Simulation summary

At the HSEsol level, TaVO5 in P21/m (-1% uniaxial strain along [100]) (remark: doubtful: the cell's symmetry or starting geometry may have kept it from a lower structure) shows a theoretical band gap of 2.88 eV. According to TPSS, PtSSe in P$\bar{6}$m2 has a theoretical band gap of 0.00 eV.